Crystal & Symmetry & Case & Method & Result \\
\hline
KTlFe2I8 & C2/m & - & r2SCAN+U+rVV10 & EFG tensor eigenvalue Vzz for K 0.51 ×10²¹ V/m²; potassium electric field gradient (EFG) asymmetry parameter 0.45; absolute value of the nuclear quadrupole coupling constant of potassium 0.744 MHz; K NQR frequency ν_NQR (highest line) 0.384 MHz; EFG tensor eigenvalue Vzz for Tl 12.8 ×10²¹ V/m²; thallium electric field gradient (EFG) asymmetry parameter 0.52 \\
NiPt2Sn4 & R-3m & - & r2SCAN meta-GGA & plasma frequency 6.07 eV; root mean square (RMS) electron velocity on the Fermi surface 9.36 ×10⁵ m/s; interconnect figure of merit ρλ 12.7 ×10⁻¹⁶ Ω m²; smallest intraband plasma frequency 4.36 eV; largest principal value of ωp 6.76 eV; product of resistivity and electron mean free path along the most favourable axis 10.3 ×10⁻¹⁶ Ω m² \\
monoclinic CuLa2Se4 & P2_1/m & - & r2SCAN+rVV10 & La 5d orbital occupancy per atom 1.8; La 4f orbital occupancy per atom 0.2; La 4f-band center vs. EF (occupied states) -2.23 eV; Cu 3d orbital occupancy per atom 9.7; Cu 3d-band center vs. EF (occupied states) -2.86 eV; Se 4p orbital occupancy per atom 4.6 \\
rhombohedral Bi2PtSe & R-3m & - & r2SCAN+rVV10 & single-crystal elastic constant C11 108 GPa; single-crystal elastic constant C12 58.4 GPa; single-crystal elastic constant C13 79.8 GPa; single-crystal elastic constant C33 128 GPa; single-crystal elastic constant C44 36.7 GPa; single-crystal elastic constant C14 19.6 GPa \\
tetragonal Ir4MnP3Y2 & P-4m2 & - & r2SCAN meta-GGA & mean Bader atomic volume of yttrium 14.0 Å³; mean Bader atomic volume of manganese 10.7 Å³; mean Bader atomic volume of iridium 19.8 Å³; mean Bader atomic volume of phosphorus 14.6 Å³ \\
BaCuBi2 & Cmcm & - & r2SCAN+rVV10 & bare intraband plasma frequency ħω_p 4.58 eV; smallest principal value of unscreened ħω_p 1.68 eV; lowest-energy plasmon 10.72 eV; solar absorptance of an opaque sample 47 %; luminous transmittance of a 10 nm thick film 36 %; spectral extent of optical hyperbolicity 0.57 eV \\
Sc6Fe2Sn & Immm & - & r2SCAN meta-GGA & net magnetization 0.16 Bohr magnetons per atom \\
tetragonal Ge2Mn & I4/mcm & - & r2SCAN meta-GGA & resistivity–mean free path product along the worst axis 14.5 ×10⁻¹⁶ Ω m² \\
triclinic C14H20Cl4N2O4U & P-1 & - & r2SCAN+rVV10 & ΔHf -0.52 eV atom⁻¹ \\
tetragonal Mg2MnPt9 & P4/mmm & - & r2SCAN meta-GGA & resistivity–mean free path product along the worst axis 10.8 ×10⁻¹⁶ Ω m²; spin polarisation of the current -6 % \\
monoclinic Cl5CsLiU & C2/c & - & r2SCAN+U & calculated energy gap 2.42 eV \\
orthorhombic CuRuScZn & Pmmm & 99Ru Mössbauer resonance & r2SCAN meta-GGA & Ru Mössbauer isomer shift with respect to ruthenium metal -0.37 mm/s; Ru quadrupole coupling constant -0.75 mm/s; EFG tensor eigenvalue Vzz for Ru -9.68 ×10²¹ V/m²; ruthenium electric field gradient (EFG) asymmetry parameter 0.56 \\